Calculated properties

Formula & Case & Method & Remark & Result \\
\hline
polar orthorhombic (Pca21) Hf0.5Zr0.5O2 with Sn on 6.25% of the cation sites and uncompensated vacancies on 3.12% of the O sites & stress-free, one quasi-random Hf15Zr15Sn2O62 cell, single domain, axis 1 the long one and 3 along the polarization as counted from fluorite & HSE & not checked against measurements & elastic constant C11 322 GPa; elastic constant C22 364 GPa; elastic constant C33 364 GPa; elastic constant C23 117 GPa; elastic constant C13 88 GPa; elastic constant C12 113 GPa \\
polar o-ZrO2 with 6.25% of the cations replaced by Lu and 1.56% of the O sites left vacant as compensation & stress-free, one quasi-random Zr30Lu2O63 cell, single domain, axis 1 the long one and 3 along the polarization as counted from fluorite & GGA-PBEsol & not checked against measurements & elastic constant C11 351 GPa; elastic constant C22 365 GPa; elastic constant C33 361 GPa; elastic constant C23 126 GPa; elastic constant C13 114 GPa; elastic constant C12 144 GPa \\
polar orthorhombic (Pca21) HfO2 with La on 6.25% of the cation sites, compensating vacancies on 1.56% of the O sites and uncompensated vacancies on 3.12% of the O sites & stress-free, one quasi-random Hf30La2O61 cell, single domain, axis 1 the long one and 3 along the polarization as counted from fluorite & r²SCAN & not checked against measurements & elastic constant C11 340 GPa; elastic constant C22 366 GPa; elastic constant C33 363 GPa; elastic constant C23 122 GPa; elastic constant C13 103 GPa; elastic constant C12 131 GPa \\
wurtzite AlN with Mg on 8.33% of the cation sites and Hf on 8.33% of the cation sites & (0001) film at 0% biaxial strain, one quasi-random Al40Mg4Hf4N48 cell, single domain & DFT-LDA & not checked against measurements & elastic constant C11 349 GPa; elastic constant C12 146 GPa; elastic constant C13 122 GPa; elastic constant C33 290 GPa; elastic constant C44 104 GPa \\
Pca21-phase Hf0.5Zr0.5O2 doped with 6.25% La and 6.25% Al (cation-site basis) and containing 3.12% compensating O vacancies (O-site basis) & stress-free, one quasi-random Hf14Zr14La2Al2O62 cell, single domain, axis 1 the long one and 3 along the polarization as counted from fluorite & GGA-PBEsol & not checked against measurements; the polar phase is strongly distorted & elastic constant C11 294 GPa; elastic constant C22 348 GPa; elastic constant C33 353 GPa; elastic constant C23 123 GPa; elastic constant C13 103 GPa; elastic constant C12 123 GPa \\
polar orthorhombic (Pca21) HfO2 with uncompensated vacancies on 1.56% of the O sites & (111) film at 0% biaxial strain, Hf32O63 cell, single domain, axis 1 the long one and 3 along the polarization as counted from fluorite & r2SCAN+rVV10 & not checked against measurements & elastic constant C11 410 GPa; elastic constant C22 412 GPa; elastic constant C33 393 GPa; elastic constant C23 132 GPa; elastic constant C13 120 GPa; elastic constant C12 160 GPa \\
boron- and gadolinium-codoped wurtzite AlN, with 12.5% and 12.5% of cation sites occupied, respectively & stress-free, one quasi-random Al36B6Gd6N48 cell, single domain & HSE & not checked against measurements & elastic constant C11 287 GPa; elastic constant C12 123 GPa; elastic constant C13 120 GPa; elastic constant C33 286 GPa; elastic constant C44 86 GPa \\
wurtzite ZnO with Hf on 4.17% of the cation sites and compensating vacancies on 4.17% of the cation sites & stress-free, one quasi-random Zn44Hf2O48 cell, single domain & GGA-PBEsol & not checked against measurements; the gap is narrow, which makes responses unsure & elastic constant C11 178 GPa; elastic constant C12 108 GPa; elastic constant C13 94 GPa; elastic constant C33 157 GPa; elastic constant C44 34 GPa \\
AlN (wurtzite), La content 33.3% of cation sites & (0001) film at +3% biaxial strain, one quasi-random Al32La16N48 cell, single domain & DFT-LDA & not checked against measurements & elastic constant C11 166 GPa; elastic constant C12 93 GPa; elastic constant C13 99 GPa; elastic constant C33 218 GPa; elastic constant C44 50 GPa \\
ZnO (wurtzite), Ca content 8.33% of cation sites & (0001) film at -3% biaxial strain, one quasi-random Zn44Ca4O48 cell, single domain & DFT-LDA & not checked against measurements & elastic constant C11 208 GPa; elastic constant C12 140 GPa; elastic constant C13 134 GPa; elastic constant C33 272 GPa; elastic constant C44 28 GPa \\
lithium- and zirconium-codoped wurtzite GaN, with 12.5% and 25% of cation sites occupied, respectively & stress-free, one quasi-random Ga30Zr12Li6N48 cell, single domain & r2SCAN+rVV10 & not checked against measurements & elastic constant C11 251 GPa; elastic constant C12 122 GPa; elastic constant C13 106 GPa; elastic constant C33 173 GPa; elastic constant C44 74 GPa \\
magnesium- and hafnium-codoped wurtzite GaN, with 4.17% and 4.17% of cation sites occupied, respectively & stress-free, one quasi-random Ga44Mg2Hf2N48 cell, single domain & r2SCAN+rVV10 & not checked against measurements & elastic constant C11 343 GPa; elastic constant C12 136 GPa; elastic constant C13 104 GPa; elastic constant C33 365 GPa; elastic constant C44 91 GPa \\
polar o-ZrO2 with 6.25% of the cations replaced by Gd and 1.56% of the O sites left vacant as compensation & (111) film at -2% biaxial strain, one quasi-random Zr30Gd2O63 cell, single domain, axis 1 the long one and 3 along the polarization as counted from fluorite & GGA-PBEsol & not checked against measurements; the polar phase is strongly distorted & elastic constant C11 348 GPa; elastic constant C22 416 GPa; elastic constant C33 403 GPa; elastic constant C23 144 GPa; elastic constant C13 119 GPa; elastic constant C12 141 GPa \\
wurtzite Al0.75Sc0.25N doped with Zr (6.25% of cation sites), charge-compensated by cation vacancies (2.08% of cation sites) & (0001) film at -3% biaxial strain, one quasi-random Al32Sc12Zr3N48 cell, single domain & r2SCAN+rVV10 & not checked against measurements & elastic constant C11 326 GPa; elastic constant C12 178 GPa; elastic constant C13 134 GPa; elastic constant C33 269 GPa; elastic constant C44 83 GPa \\
zinc- and hafnium-codoped wurtzite AlN, with 16.7% and 16.7% of cation sites occupied, respectively & (0001) film at -3% biaxial strain, one quasi-random Al32Zn8Hf8N48 cell, single domain & r²SCAN & not checked against measurements & elastic constant C11 351 GPa; elastic constant C12 167 GPa; elastic constant C13 127 GPa; elastic constant C33 336 GPa; elastic constant C44 78 GPa \\
polar orthorhombic (Pca21) ZrO2 with Zn on 3.12% of the cation sites and compensating vacancies on 1.56% of the O sites & stress-free, one quasi-random Zr31ZnO63 cell, single domain, axis 1 the long one and 3 along the polarization as counted from fluorite & GGA-PBEsol & not checked against measurements & elastic constant C11 340 GPa; elastic constant C22 358 GPa; elastic constant C33 358 GPa; elastic constant C23 123 GPa; elastic constant C13 108 GPa; elastic constant C12 134 GPa \\
Ga0.75Sc0.25N (wurtzite), B content 2.08% of cation sites & stress-free, one quasi-random Ga35Sc12BN48 cell, single domain & GGA-PBEsol & not checked against measurements & elastic constant C11 289 GPa; elastic constant C12 138 GPa; elastic constant C13 117 GPa; elastic constant C33 255 GPa; elastic constant C44 78 GPa \\
Al0.75Sc0.25N (wurtzite), La content 2.08% of cation sites & stress-free, one quasi-random Al35Sc12LaN48 cell, single domain & DFT-LDA & not checked against measurements & elastic constant C11 312 GPa; elastic constant C12 151 GPa; elastic constant C13 133 GPa; elastic constant C33 233 GPa; elastic constant C44 95 GPa \\
Al0.75Sc0.25N (wurtzite), Lu content 12.5% of cation sites & stress-free, one quasi-random Al30Sc12Lu6N48 cell, single domain & DFT-LDA & not checked against measurements & elastic constant C11 290 GPa; elastic constant C12 159 GPa; elastic constant C13 139 GPa; elastic constant C33 183 GPa; elastic constant C44 101 GPa \\
AlN (wurtzite), Sc content 25% of cation sites & (0001) film at -1% biaxial strain, one quasi-random Al36Sc12N48 cell, single domain & r²SCAN & not checked against measurements & elastic constant C11 343 GPa; elastic constant C12 155 GPa; elastic constant C13 129 GPa; elastic constant C33 276 GPa; elastic constant C44 100 GPa \\
Al0.75Sc0.25N (wurtzite), Y content 16.7% of cation sites & (0001) film at -2% biaxial strain, one quasi-random Al28Sc12Y8N48 cell, single domain & GGA-PBEsol & not checked against measurements & elastic constant C11 258 GPa; elastic constant C12 148 GPa; elastic constant C13 129 GPa; elastic constant C33 206 GPa; elastic constant C44 70 GPa \\
wurtzite GaN with Zn on 8.33% of the cation sites and Zr on 8.33% of the cation sites & (0001) film at -2% biaxial strain, one quasi-random Ga40Zn4Zr4N48 cell, single domain & r²SCAN & not checked against measurements & elastic constant C11 351 GPa; elastic constant C12 160 GPa; elastic constant C13 114 GPa; elastic constant C33 371 GPa; elastic constant C44 78 GPa \\
polar o-HfO2 with 6.25% of the cations replaced by Mg and 3.12% of the O sites left vacant as compensation & (111) film at +2% biaxial strain, one quasi-random Hf30Mg2O62 cell, single domain, axis 1 the long one and 3 along the polarization as counted from fluorite & r²SCAN & not checked against measurements & elastic constant C11 272 GPa; elastic constant C22 367 GPa; elastic constant C33 381 GPa; elastic constant C23 114 GPa; elastic constant C13 73 GPa; elastic constant C12 96 GPa \\
HfO2:Sr (Pca2₁, Sr on 6.25% of cation sites, 3.12% of O sites vacant for charge balance), dopants filling adjacent (010) cation planes in turn & stress-free, Hf30Sr2O62 cell, single domain, axis 1 the long one and 3 along the polarization as counted from fluorite & r²SCAN & not checked against measurements & elastic constant C11 306 GPa; elastic constant C22 359 GPa; elastic constant C33 375 GPa; elastic constant C23 119 GPa; elastic constant C13 87 GPa; elastic constant C12 117 GPa \\
zinc- and hafnium-codoped wurtzite GaN, with 8.33% and 8.33% of cation sites occupied, respectively & (0001) film at -2% biaxial strain, one quasi-random Ga40Zn4Hf4N48 cell, single domain & GGA-PBEsol & not checked against measurements & elastic constant C11 338 GPa; elastic constant C12 156 GPa; elastic constant C13 113 GPa; elastic constant C33 360 GPa; elastic constant C44 74 GPa \\
polar orthorhombic (Pca21) Hf0.5Zr0.5O2 with Ge on 6.25% of the cation sites & (111) film at 0% biaxial strain, one quasi-random Hf15Zr15Ge2O64 cell, single domain, axis 1 the long one and 3 along the polarization as counted from fluorite & GGA-PBEsol & not checked against measurements & elastic constant C11 309 GPa; elastic constant C22 370 GPa; elastic constant C33 373 GPa; elastic constant C23 130 GPa; elastic constant C13 97 GPa; elastic constant C12 122 GPa \\
wurtzite Al0.67Sc0.33N with Si on 6.25% of the cation sites and compensating vacancies on 2.08% of the cation sites & stress-free, one quasi-random Al28Sc16Si3N48 cell, single domain & r²SCAN & not checked against measurements & elastic constant C11 303 GPa; elastic constant C12 140 GPa; elastic constant C13 122 GPa; elastic constant C33 207 GPa; elastic constant C44 93 GPa \\
polar orthorhombic (Pca21) ZrO2 with Gd on 3.12% of the cation sites and F on 1.56% of the anion sites & stress-free, one quasi-random Zr31GdO63F cell, single domain, axis 1 the long one and 3 along the polarization as counted from fluorite & GGA-PBEsol & not checked against measurements & elastic constant C11 358 GPa; elastic constant C22 370 GPa; elastic constant C33 358 GPa; elastic constant C23 125 GPa; elastic constant C13 111 GPa; elastic constant C12 144 GPa \\
wurtzite ZnO with Be on 8.33% of the cation sites & (0001) film at +2% biaxial strain, one quasi-random Zn44Be4O48 cell, single domain & r2SCAN+rVV10 & not checked against measurements & elastic constant C11 213 GPa; elastic constant C12 121 GPa; elastic constant C13 110 GPa; elastic constant C33 195 GPa; elastic constant C44 46 GPa \\
wurtzite Al0.83Sc0.17N:O with 12.5% anion-site substitution and 4.17% of cation sites vacant for charge compensation & stress-free, one quasi-random Al38Sc8N42O6 cell, single domain & GGA-PBEsol & not checked against measurements & elastic constant C11 299 GPa; elastic constant C12 130 GPa; elastic constant C13 119 GPa; elastic constant C33 224 GPa; elastic constant C44 94 GPa \\
HfO2 (polar orthorhombic, No. 29) doped with La and Nb on 6.25% and 6.25% of the cation sites respectively & (001) film at +2% biaxial strain, one quasi-random Hf28La2Nb2O64 cell, single domain, axis 1 the long one and 3 along the polarization as counted from fluorite & r2SCAN+rVV10 & not checked against measurements & elastic constant C11 194 GPa; elastic constant C22 354 GPa; elastic constant C33 342 GPa; elastic constant C23 105 GPa; elastic constant C13 51 GPa; elastic constant C12 55 GPa \\
orthorhombic Pca2₁ ZrO2 & (001) film at +3% biaxial strain, single domain, axis 1 the long one and 3 along the polarization as counted from fluorite & DFT-LDA & not checked against measurements & elastic constant C11 245 GPa; elastic constant C22 352 GPa; elastic constant C33 321 GPa; elastic constant C23 105 GPa; elastic constant C13 74 GPa; elastic constant C12 67 GPa \\